According to LDA, Co3Ga2V in P4/mmm has a calculated bandgap energy of 0.0 eV.

According to r2SCAN, a (010) thin film of CrPt5 (thickness ~12 Å, Ni replacing the outermost Pt atoms) has a magnetization M of 0.9 Bohr magnetons per atom.

According to r2SCAN, the point defect S_P (site 1 of 3) in Al3Ga2P5 in I-4m2 (1/25 substitution) has a calculated widest gap in the density of states around E_F of 1.932 eV and a calculated E_gap (HOMO-LUMO) of 0.000 eV.

According to r2SCAN+rVV10, the AlCoCu(100) surface in P21/m (film 11.5 angstroms in thickness) (remark: doubtful: it includes the strain energy of another functional's geometry) has a surface energy σ of 2.1 J m⁻².

According to PBEsol+DMFT, a (11-20) thin film of AgInTi (thickness ~9 Å, Mg replacing the outermost Ag atoms) has a largest screened d-shell local moment in the paramagnetic phase of 0.594 Bohr magnetons, a largest instantaneous d-shell magnetic moment of 1.790 Bohr magnetons and a m*/m_band of 1.397.

At the HSE06 level, the point defect Ni_V in scheelite-type scandium vanadate (1/4 substitution) shows a calculated E_gap (HOMO-LUMO) of 1.232 eV, a total magnetic moment per cell of 3 Bohr magnetons and a maximum spin magnetic moment on a single atom of 1.358 Bohr magnetons.

According to LDA, the point defect P_O (4-fold site) in strontium stannate in Imma (16.7% P doping) has a total magnetic moment per cell of 0.935 Bohr magnetons and a maximum spin magnetic moment on a single atom of 0.266 Bohr magnetons.

According to WC, Mn6AlGa in P4/mmm has a magnetization M of 0.7 Bohr magnetons per atom.

At the r2SCAN level, the point defect In_Y^{0} (site 5 of 5) in AlIn3Y12 in P4/mmm (calculated in a cell of 32 atoms) shows a density of states N(E) averaged over approximately E_F ± 0.4 eV of 1.085 states/eV per atom.

According to r2SCAN+SOC, the point defect W_Ti^{0} in AlTi2W in P4/mmm (calculated in a cell of 32 atoms) has a density of states N(E) averaged over approximately E_F ± 0.4 eV of 0.599 states/eV per atom.

According to r2SCAN, the Br4Cs2F2Ta(110) surface in C2/m (film 12.2 angstroms in thickness) has a mean nearest-neighbour distance of 2.517 Å, a slab thickness between the outermost nuclei of 9.723 Å and a closest atom–atom distance of 1.913 Å.

At the r2SCAN level, ZrTaCo4 in F-43m shows a density of states N(E) averaged over approximately E_F ± 0.4 eV of 1.047 states/eV per atom, a spin polarization ratio near the Fermi energy of 4.69 % and a maximum spin magnetic moment on a single atom of 1.433 Bohr magnetons.

At the HSE12 level, the (100) surface of LaPdAuGe2 in P4/nmm (4.4 Å film) shows a density of states N(E) averaged over approximately E_F ± 0.2 eV of 0.454 states/eV per atom.

According to r2SCAN, the As2BIn3Sb2(010) surface in Cm (film 10.5 angstroms in thickness) has a mean nearest-neighbour distance of 2.399 Å, a slab thickness between the outermost nuclei of 9.128 Å and a closest atom–atom distance of 2.009 Å.

At the r2SCAN level, the Au5SrZn(100) surface in I-4m2 (film 10.7 angstroms in thickness) shows a vacuum work function of 4.5 eV.

According to r2SCAN, the HfIr2Zn(110) surface in Fm-3m (film 11.0 angstroms in thickness) has a vacuum work function of 4.6 eV.